Simulation summary

At the r2SCAN+U level, a (10-4)-oriented surface of Ba6Cm2Mo3O18 (space group P-1) (remark: with the H2O split) shows a H2O adsorption energy of -2.09 eV.
According to r²SCAN, a (111)-oriented surface of CeO16Ti7 (space group Cm) (remark: with the H2O split) has a H2O adsorption energy of -1.89 eV.
At the r²SCAN level, the (100) surface of CdSc2Ga4TiO12 (space group P-1) (remark: with the H2O split) shows a H2O adsorption energy of -0.67 eV.
According to r²SCAN, the (10-3) surface of ZnSc3InGa4TiO15 (space group P21) (remark: with the H2O split) has a H2O adsorption energy of -1.97 eV.